Simulation summary

Q: What does r2SCAN+rVV10 give for RbY3S4 (R-3m, #166)?
A: The total magnetic moment per atom is 0.0 μB/atom.

Task: estimate the r2SCAN meta-GGA result for a dilute Cu impurity in Ti8N7 (Fm-3m, #225).
Answer: solution enthalpy ΔH_sol of copper 2.56 eV, Cu dissolution enthalpy under solute-saturated conditions 2.56 eV, Cu solute misfit volume ΔV 0.2 Å³ and heat of solution at saturation minus that from the element 0.00 eV

Task: estimate the HSE06 with spin-orbit coupling result for Se2S (C2, #5).
Answer: difference between the direct and fundamental band gaps (HSE06+SOC) 0.20 eV and spin–orbit lowering of the HSE06 gap E_g 0.02 eV

Task: estimate the r2SCAN meta-GGA result for a (10-10)-oriented Y2HfGeN2 surface (P6_3/mmc, #194).
Answer: work function φ 2.7 eV

Task: estimate the r2SCAN meta-GGA result for TiW4C5 (P6_3/mmc, #194).
Answer: bulk modulus B_0 374 GPa

Task: estimate the derived from HSE06, and from the study of self-trapping (r2SCAN, with the carrier's self-interaction removed), with any spin-orbit correction result for K2ZnH4 (Pnma, #62).
Answer: calculated band gap (including any spin-orbit correction) minus the self-trapped hole level depth 3.15 eV

Q: What does HSE06+D3 give for Cs3LiAg2TeS2 (P2_1/m, #11)?
A: The volume is 28 Å3/atom.

Q: What does r2SCAN meta-GGA give for Tl4WO5 (P4/n, #85)?
A: The theoretical density is 9.84 g/cm³ and the E_coh per atom is 4.49 eV per atom.

Q: What does r2SCAN+rVV10 give for SrCuInS3 (Cmcm)?
A: The total magnetic moment per atom is 0.0 μB/atom.

Task: estimate the r2SCAN+rVV10 result for a (0001)-oriented Ra2Pt surface (P-3m1, #164).
Answer: work function φ 2.5 eV

Q: What does r2SCAN+rVV10 give for KSnCl3 (P2_12_12_1, #19)?
A: The volume is 29 Å3/atom.

Q: What does HSE06+D3 give for GaNHF (P-3m1)?
A: The volume is 12 Å3/atom.

Q: What does r2SCAN+rVV10 give for GaAlS3 (R3m, #160)?
A: The E_exfol is 24.6 meV/Å².

Q: What does r2SCANh give for ThNiSn (F-43m, #216)?
A: The calculated min. direct gap is 0.87 eV, the theoretical density is 9.68 g/cm³ and the formation energy with respect to competing phases is -138 meV/atom.

Task: estimate the r2SCAN+rVV10 result for a (102)-oriented Na3CuSc2In2S8 surface (P2/m, #10).
Answer: surface energy σ 0.6 J m⁻²

Task: estimate the r2SCAN meta-GGA result for TiSn4Ge3O12 (I-42d, #122).
Answer: bulk modulus B_0 46 GPa